First-principles data

| Crystal | Case | Theory | Remark | Migration energy barrier to a distance of 10 Å, referenced to the lowest site [eV] |
|---|---|---|---|---|
| interstitial silver impurity in amorphous hydrogenated silicon-rich nitride (SiN:H, 13% H) | charge state q = +1, arithmetic mean over cells | DD-PBE0 on r2SCAN geometries | not checked against measurements; the glass is a bond-switching model; a lower path may be missing | 1.95 |
| excess Ag atom in non-crystalline Al2O3 | charge state q = +1, arithmetic mean over cells | PBEsol on r2SCAN geometries | not checked against measurements; a learned potential made the glass; a lower path may be missing; the glass settles at the lowest site, which raises the barrier | 2.24 |
| excess Rh atom in non-crystalline LaAlO3 | charge state q = 0, arithmetic mean over cells | DD-PBE0 on r2SCAN geometries | not checked against measurements; a learned potential made the glass | 1.73 |
| an extra Ni atom in amorphous Zn2SiO4 | charge 0, mean over cells | r²SCAN | not checked against measurements; a learned potential made the glass; charge or spin leaves the guest in some cells | 1.96 |
| excess Ir atom in non-crystalline Ta3N5 | charge state q = +2, arithmetic mean over cells | PBEsol on r2SCAN geometries | not checked against measurements; a learned potential made the glass; a lower path may be missing; charge or spin leaves the guest in some cells | 2.60 |
| excess Ir atom in non-crystalline Y2O3 | charge state q = 0, arithmetic mean over cells | HSE06 on r2SCAN geometries | not checked against measurements; a learned potential made the glass | 3.12 |
| an extra Ni atom in borosilicate glass with four B to 15 Si | charge +1, mean over cells | DD-PBE0 on r2SCAN geometries | not checked against measurements; the glass is a bond-switching model | 0.69 |
| excess Rh atom in non-crystalline MgAl2O4 | charge state q = +1, arithmetic mean over cells | r²SCAN | not checked against measurements; a learned potential made the glass; a lower path may be missing | 2.23 |
| one additional Co atom in an amorphous SiOₓ network with x = 1.5 | charge state q = 0, arithmetic mean over cells | r2SCAN+rVV10 on r2SCAN geometries | not checked against measurements; the glass is a bond-switching model | 1.75 |
| excess Ag atom dissolved in OSG (SiCOH) with 1 methyl : 3 Si | charge state q = 0, arithmetic mean over cells | HSE06 on r2SCAN geometries | not checked against measurements; the glass is a bond-switching model; a lower path may be missing | 0.50 |
| excess Ir atom in non-crystalline TiO2 | charge state q = +3, arithmetic mean over cells | HSE06 on r2SCAN geometries | not checked against measurements; a learned potential made the glass | 3.30 |
| an extra Ni atom in organosilicate glass (SiCOH) with two methyl groups to three Si | charge +1, mean over cells | r2SCAN+rVV10 on r2SCAN geometries | not checked against measurements; the glass is a bond-switching model | 0.92 |